First-principles data

According to ωB97X-D3(BJ), gaseous IrF3Cl⁻ (triplet, anion of: chlorotrifluoroiridium) has a maximum Hirshfeld atomic spin population for F of 0.16 and a Hirshfeld ρs(Cl) of 0.05.
At the ωB97X-D3(BJ) level, gaseous CF3CH=CHF⁺ (doublet, cation of: (E)-1,3,3,3-tetrafluoropropene) shows a maximum Hirshfeld atomic spin population for F of 0.13, a lowest net spin Nα − Nβ on one CH group (Hirshfeld partitioning) of 0.3, a highest integrated spin density on one CH moiety (Hirshfeld partitioning) of 0.50 and a Hirshfeld atomic spin population of the C with no bonded H neighbors of 0.03.
At the ωB97X-D3(BJ) level, gaseous WF3(OH)⁻ (doublet, anion of: trifluoro(hydroxo)tungsten) shows a maximum Hirshfeld atomic spin population for F of 0.07 and a Hirshfeld spin density on the hydroxide ligand of -0.01.
At the ωB97X-D3(BJ) level, gaseous IrF3(OH)⁻ (triplet, anion of: trifluoro(hydroxo)iridium) shows a maximum Hirshfeld atomic spin population for F of 0.08 and a Hirshfeld spin density on the hydroxide ligand of 0.18.
According to ωB97X-D3(BJ), gaseous MoMeF2⁻ (quintet, anion of: difluoro(methyl)molybdenum) has a maximum Hirshfeld atomic spin population for F of 0.12.
According to ωB97X-D3(BJ), gaseous TaF4(OH)⁻ (doublet, anion of: tetrafluoro(hydroxo)tantalum) has a maximum Hirshfeld atomic spin population for F of 0.05 and a Hirshfeld spin density on the hydroxide ligand of 0.07.
According to ωB97X-D3(BJ), gaseous WF5(NHtBu)⁺ (doublet, cation of: (tert-butylamido)pentafluorotungsten) (remark: the ion is at best metastable) has a maximum Hirshfeld atomic spin population for F of 0.01 and a Hirshfeld spin population on the tert-butylamido ligand of 0.93.
At the ωB97X-D3(BJ) level, gaseous RuF3(OH) (name: trifluoro(hydroxo)ruthenium) (remark: a ground state's spin is unsure) shows a maximum Hirshfeld atomic spin population for F of 0.23 and a Hirshfeld spin density on the hydroxide ligand of 0.33.
According to ωB97X-D3(BJ), gaseous GeF3Cl⁻ (doublet, anion of: chlorotrifluorogermane) has a maximum Hirshfeld atomic spin population for F of 0.13 and a Hirshfeld ρs(Cl) of 0.27.
According to ωB97X-D3(BJ), gaseous SF5Cl⁻ (doublet, anion of: chloropentafluorosulfur) has a maximum Hirshfeld atomic spin population for F of 0.08 and a Hirshfeld ρs(Cl) of 0.43.
According to ωB97X-D3(BJ), gaseous InF3(SMe2)⁻ (doublet, anion of: (dimethyl sulfide)trifluoroindium) has a maximum Hirshfeld atomic spin population for F of 0.09 and a Hirshfeld spin population on the dimethyl sulfide ligand of 0.01.
At the ωB97X-D3(BJ) level, gaseous MoF5(NH2)⁻ (doublet, anion of: amidopentafluoromolybdenum) shows a maximum Hirshfeld atomic spin population for F of 0.06 and a spin population of the amido fragment from Hirshfeld analysis of 0.01.